crystal, symmetry, method, result
Cr2Pd9Cu, P4/mmm, DFT (r2SCAN), states at the Fermi level 1.36 per eV per atom
Y4MgAl2, R-3m, DFT (r2SCAN), volume 27.0 Å³ per atom
NbS2, R-3m, r2SCAN+rVV10, absorption of a small sphere in water (400 to 700 nm) 23 μm²/μm³; absorption of a small sphere in water (700 to 1350 nm) 7.2 μm²/μm³
Sc4AuZn3, P4/mmm, DFT (r2SCAN), states at the Fermi level 0.55 per eV per atom
La4Pt2O, I4/mmm, DFT (r2SCAN), permittivity at 633 nm (ε1) 0.81; permittivity at 633 nm (ε2) 15
La6MgCo2, Immm, DFT (r2SCAN), nearest neighbours (La–Co) 2.44 Å; nearest neighbours (Mg–Co) 2.88 Å; nearest neighbours (La–Mg) 3.20 Å
KScSe4, P4/nbm, r2SCAN + spin-orbit coupling, valence spin splitting 0.00 meV; valence spin splitting coefficient α 0.00 eV Å; conduction spin splitting 0.00 meV; conduction spin splitting coefficient α 0.00 eV Å
CaMg2TcN4, Pmn21, DFT (r2SCAN), electron mass (along b) 2.2 m_e; electron mass (along c) 2.8 m_e; electron mass (along a) 10 m_e
LaRh5SbP2, P4/mmm, DFT (r2SCAN), colour CIELAB (L*) 75; colour CIELAB (a*) 0.00; colour CIELAB (b*) 1; colour CIELAB (C*) 1
CaY2Co, C2/m, DFT (r2SCAN), net magnetic moment 0.00 μB per atom
Ge3As2Te6, R-3m, r2SCAN + spin-orbit coupling, r2SCAN gap with the coupling 0.08 eV
rossite CaV2O6·4H2O, -, DFT (r2SCAN), mean Bader basin volume (Ca) 12.0 Å³; mean Bader basin volume (V) 7.2 Å³; mean Bader basin volume (O) 16.4 Å³; mean Bader basin volume (H) 1.9 Å³
Sc3Sn4, Cmcm, DFT (r2SCAN), wavelength (dip in reflectance) 550 nm; reflectance (dip in reflectance) 49 %
K2Yb2BiAs, P4mm, r2SCAN+rVV10, mean Bader basin volume (K) 26.4 Å³; mean Bader basin volume (Yb) 21.1 Å³; mean Bader basin volume (Bi) 63.9 Å³; mean Bader basin volume (As) 54.2 Å³
Fe6Si2B, P-62m, DFT (r2SCAN), formation energy -0.27 eV per atom
WMo5Rh6, Cmmm, DFT (r2SCAN), width of hyperbolic range 0.00 eV; mean interband ε2 from 800 to 2500 nm 39
C15H14N2OSe, P-1, r2SCAN+rVV10, energy above hull 208 meV/atom; cohesive energy 5.00 eV/atom; density 1.65 g/cm³
Ce6SbS12, R-3, r2SCAN+rVV10, net magnetic moment 0.00 μB per atom
Ca3P2, Ia-3, hybrid DFT (HSE06), computed band gap 2.59 eV
Eu4OCl6, P63mc, r2SCAN+rVV10, mean Bader charge (Eu) 1.57 e; mean Bader charge (O) -1.41 e; mean Bader charge (Cl) -0.81 e
(H3O)2HfF6, P-3m1, r2SCAN+rVV10, hole mass (in the ab plane) 36 m_e; hole mass (along c) 10 m_e
Pt2Te3Se, C2/m, r2SCAN+rVV10, bulk modulus 56 GPa
Sr2Ca2Bi2S, I4/mmm, r2SCAN+rVV10 shifted to the HSE06 gap, refractive index at long wavelengths 3.09; electronic permittivity 9.56; refractive index at 589 nm 3.77; birefringence at long wavelengths 0.140; birefringence at 589 nm 0.069; onset of direct absorption at 1 per μm 1.37 eV
In3Te4, P-43m, r2SCAN+rVV10, computed band gap with spin-orbit coupling 0.00 eV